Calculated properties

YH2Cl (No. 191) | DFT (PBEsol) | modulus of rigidity (Hill average) 22.86 GPa | E_Hill 61.34 GPa | elastic stiffness coefficient c11 127.0 GPa | elastic stiffness coefficient c12 37.38 GPa | elastic stiffness coefficient c13 3.39 GPa | elastic stiffness coefficient c33 250.6 GPa
elpasolite Cs2LiLaCl6 (Fm-3m) | DFT (PBE) | modulus of rigidity (Hill average) 7.79 GPa | E_Hill 20.45 GPa | elastic stiffness coefficient c11 25.67 GPa | elastic stiffness coefficient c12 14.40 GPa | elastic stiffness coefficient c44 9.68 GPa
Al2In6P7As (No. 156) | PET-OMAD-S (machine-learned potential) | modulus of rigidity (Hill average) 31.74 GPa | E_Hill 82.06 GPa | elastic stiffness coefficient c11 109.9 GPa | elastic stiffness coefficient c12 47.01 GPa | elastic stiffness coefficient c13 38.07 GPa | elastic stiffness coefficient c33 127.7 GPa
InB3N4 (P-43m) | PET-MAD-S 1.6 (machine-learned potential) | modulus of rigidity (Hill average) 131.2 GPa | E_Hill 341.6 GPa | elastic stiffness coefficient c11 466.4 GPa | elastic stiffness coefficient c12 198.8 GPa | elastic stiffness coefficient c44 129.5 GPa | isotropic Poisson ratio (VRH) 0.302
VZrNbN3 (No. 42) | MACE-MPA-0 (machine-learned potential) | modulus of rigidity (Hill average) 96.67 GPa | E_Hill 259.6 GPa | highest phonon frequency at q = 0 for the cell used in the calculation 614.3 cm-1 | isotropic Poisson ratio (VRH) 0.343 | aggregate compressional wave velocity VP 7.587 km/s | transverse elastic wave velocity in the polycrystal 3.711 km/s
W3Nb (No. 225) | SevenNet-l3i5 (machine-learned potential) | modulus of rigidity (Hill average) 72.85 GPa | E_Hill 202.5 GPa | elastic stiffness coefficient c11 389.7 GPa | elastic stiffness coefficient c12 264.2 GPa | elastic stiffness coefficient c44 80.49 GPa | isotropic Poisson ratio (VRH) 0.390
GaIn3H12 (No. 166) | SevenNet-0 (machine-learned potential) | modulus of rigidity (Hill average) 14.92 GPa | E_Hill 36.15 GPa | elastic stiffness coefficient c11 40.77 GPa | elastic stiffness coefficient c12 10.49 GPa | elastic stiffness coefficient c13 8.78 GPa | elastic stiffness coefficient c33 50.74 GPa
Mn2ZnCoGe2 (P-6m2) | PET-OMat-S (machine-learned potential) | modulus of rigidity (Hill average) 32.36 GPa | E_Hill 87.45 GPa | elastic stiffness coefficient c11 170.8 GPa | elastic stiffness coefficient c12 118.8 GPa | elastic stiffness coefficient c13 39.04 GPa | elastic stiffness coefficient c33 162.6 GPa
Ti3Ta2Al11 (P4mm) | PET-OMAD-S (machine-learned potential) | modulus of rigidity (Hill average) 74.19 GPa | E_Hill 182.6 GPa | elastic stiffness coefficient c11 188.7 GPa | elastic stiffness coefficient c12 93.23 GPa | elastic stiffness coefficient c13 61.75 GPa | elastic stiffness coefficient c33 204.7 GPa
WTe2 (R3m) | rev-vdW-DF2 | modulus of rigidity (Hill average) 29.31 GPa | E_Hill 70.64 GPa | elastic stiffness coefficient c11 133.1 GPa | elastic stiffness coefficient c12 26.63 GPa | elastic stiffness coefficient c13 14.62 GPa; vs measured: WTe2 (Pmn21): Young's modulus = 149.1 GPa (monolayer)
NiPdPt2Si4 (No. 6) | MACE-MPA-0 (machine-learned potential) | modulus of rigidity (Hill average) 70.96 GPa | E_Hill 187.1 GPa
AlGaAsSb (No. 156) | PET-OMAD-S (machine-learned potential) | modulus of rigidity (Hill average) 29.99 GPa | E_Hill 76.23 GPa | elastic stiffness coefficient c11 97.52 GPa | elastic stiffness coefficient c12 38.37 GPa | elastic stiffness coefficient c13 27.88 GPa | elastic stiffness coefficient c33 116.1 GPa